Crystal & Case & Theory & Remark & D$_{H}$/D$_{D}$ at 100 °C & D$_{H}$/D$_{D}$ at 200 °C & D$_{H}$/D$_{D}$ at 300 °C & D$_{H}$/D$_{D}$ at 400 °C \\
\hline
hydrogen interstitial defect in a-Sn-Zn-O, Sn/Zn = 1/1 & 155-atom model no. 1 & r2SCAN + transition-state theory & a learned potential made the glass; not checked against measurements & 5.5 & 3.4 & 2.5 & 2.1 \\